First-principles data

* FePtO3 (space group Cmmm): DFT (r2SCAN) formation energy per atom -0.94 eV per atom
* Ag2SbGaSe4 (space group Ama2): MACE-MPA-0 (machine-learned potential) formation energy per atom -0.25 eV per atom
* Lu2MgO4 (space group Cmce): AM05 (remark: doubtful: it includes the strain energy of another functional's geometry) formation energy per atom -3.17 eV per atom
* MoZr2Ge2 (space group P4/mbm): PET-OMAD-S (machine-learned potential) formation energy per atom -0.76 eV per atom
* TiGeSe (space group P4/nmm): DFT (r2SCAN) formation energy per atom -0.86 eV per atom
* CuPdHf (space group I4mm): SevenNet-l3i5 (machine-learned potential) formation energy per atom -0.57 eV per atom
* Y5LiIn4 (space group P4/mmm): PET-OMat-S (machine-learned potential) formation energy per atom -0.41 eV per atom
* PbGe3 (space group P-4m2): DFT (PBEsol) formation energy per atom 0.19 eV per atom
* GeSi4C (space group Imm2): DFT (r2SCAN) formation energy per atom 0.17 eV per atom
* Ru4WTa5 (space group P4/mmm): DFT (LDA) (remark: doubtful: it includes the strain energy of another functional's geometry) formation energy per atom -0.23 eV per atom
* Y3As2Bi (space group P-3m1), P3m1 ordering, 17% unlike pairs: MS-PBEl (remark: doubtful: it includes the strain energy of another functional's geometry) formation energy per atom -1.41 eV per atom
* Re8Ge (space group I4/mmm): SevenNet-0 (machine-learned potential) formation energy per atom 0.11 eV per atom
* FeMn3Nb4 (space group Pmmm): PET-OMat-S (machine-learned potential) formation energy per atom -0.11 eV per atom
* MoMnCl5 (space group C2/c): DFT (PBEsol) formation energy per atom -0.89 eV per atom
* Tl2GeBr3Cl2I (space group Cm): hybrid DFT (HSE06) (remark: doubtful: it includes the strain energy of another functional's geometry) formation energy per atom -0.78 eV per atom
* InAg5F8 (space group C2/m): PET-MAD-S 1.6 (machine-learned potential) (remark: doubtful: it relaxed to a cell whose proportions differ from the given one's by over 8%) formation energy per atom -1.61 eV per atom
* Ir3Ni2Cu (space group P3m1): DFT (LDA) (remark: doubtful: it includes the strain energy of another functional's geometry) formation energy per atom 0.12 eV per atom
* MgBaF2 (space group R-3m): DFT (PBEsol) formation energy per atom -2.68 eV per atom
* AgRh8 (space group I4/mmm): DFT (LDA) (remark: doubtful: it includes the strain energy of another functional's geometry) formation energy per atom 0.31 eV per atom
* LuAuAg (space group I4mm): DFT (PBEsol) formation energy per atom -0.63 eV per atom
* WSnCu6Se8 (space group F-43m): PET-OMAD-S (machine-learned potential) formation energy per atom -0.29 eV per atom
* ZnHg3S4 (space group Amm2), Ima2 atomic arrangement: DFT (r2SCAN) formation energy per atom -0.37 eV per atom
* Cd2GeSe4 (space group P1): DFT (LDA) (remark: doubtful: it includes the strain energy of another functional's geometry) formation energy per atom -0.30 eV per atom
* Al3NiPt2Hf3 (space group P-62m): hybrid DFT (HSE06) formation energy per atom -1.02 eV per atom